At the r²SCAN level, tetragonal Be1 Se2 Zn1 (space group I-42d) shows an orientationally averaged electronic relative permittivity εr,∞ of 5.997, a zero-frequency electronic refractive index (directional average) of 2.449 and a birefringence (ne − no) of -0.032.

At the r²SCAN level, K2Li2ZrTe4 (space group C222) shows an orientationally averaged electronic relative permittivity εr,∞ of 4.573 and a zero-frequency electronic refractive index (directional average) of 2.139.

According to PBEsol, B4AsP3 (space group P63mc) (remark: doubtful) has an orientationally averaged electronic relative permittivity εr,∞ of 9.470, a directionally averaged lattice thermal conductivity κL at 300 K of 254.5 W m⁻¹ K⁻¹, a phonon thermal conductivity perpendicular to the c-axis at 300 K of 266.4 W m⁻¹ K⁻¹, a lattice thermal conductivity κL along c at 300 K of 230.6 W m⁻¹ K⁻¹, an average lattice thermal conductivity of the isotopically pure crystal at 300 K of 267.2 W m⁻¹ K⁻¹ and a zero-frequency electronic refractive index (directional average) of 3.077.

At the EV93 level, cubic As1 Pd1 Y1 (space group F-43m) (remark: doubtful) shows an orientationally averaged electronic relative permittivity εr,∞ of 17.37 and a zero-frequency electronic refractive index (directional average) of 4.167.

According to PBEsol, triclinic Ga2 S1 Se3 Zn1 (space group P1) has an orientationally averaged electronic relative permittivity εr,∞ of 7.574 and a zero-frequency electronic refractive index (directional average) of 2.752.

According to PBEsol, orthorhombic Al1 Mg1 S4 Sc1 (space group Imma) (remark: doubtful) has an orientationally averaged electronic relative permittivity εr,∞ of 6.540, a directionally averaged lattice thermal conductivity κL at 300 K of 9.698 W m⁻¹ K⁻¹, an average lattice thermal conductivity of the isotopically pure crystal at 300 K of 9.756 W m⁻¹ K⁻¹ and a zero-frequency electronic refractive index (directional average) of 2.557.

According to r²SCAN, tetragonal Ge1 Se4 Sn1 (space group P-42c) (remark: doubtful) has an orientationally averaged electronic relative permittivity εr,∞ of 6.873 and a zero-frequency electronic refractive index (directional average) of 2.622.

At the PBEsol level, trigonal C3 Ge1 Sn2 (space group P3m1) (remark: doubtful) shows an orientationally averaged electronic relative permittivity εr,∞ of 9.453 and a zero-frequency electronic refractive index (directional average) of 3.075.